Q: What does PBE give for GaB5Sb2As4 (Cm)?
A: The harmonic average of the effective mass of holes over crystal directions is 0.241 m₀ and the mixing energy relative to GaB<sub>5</sub>As<sub>6</sub> and GaB<sub>5</sub>Sb<sub>6</sub> in the Cm structure is 42.69 meV per atom.

Q: What does PBE give for a (0 0 1)-oriented surface of tetragonal germanium dioxide (4.4 Å film)?
A: The surface energy is 2.07 J m⁻².